DFT results

N incorporated on the O sublattice in baddeleyite (ZrO₂) (charge 0, spin 1/2, on the O site with 3 Zr at a mean 2.09 Å, about C1 symmetry, nucleus: Zr with 6 O at 2.04 to 2.27 Å and 1 N at 2.20 Å, 2.2 Å from the atom with the most spin) was studied in DD-PBE0 on HSE06 geometries (remark: this charge is never the stable one), where its ⁹¹Zr quadrupole coupling constant C_Q equals -28.9 MHz and its integrated spin magnetization in the atom's Voronoi volume equals -0.007 electrons.
Cu incorporated on the Hf sublattice in ordered Hf₀.₅Zr₀.₅O₂ (space group No. 7) (polar orthorhombic phase, Hf and Zr in alternate (001) planes, charge -1, spin 1, about C1 symmetry, nucleus: Zr with 7 O at 2.04 to 2.28 Å, 3.5 Å from the atom with the most spin) was studied in HSE06 (remark: not checked against measurements), where its ⁹¹Zr quadrupole coupling constant C_Q equals -20.7 MHz and its asymmetry parameter η equals 0.74.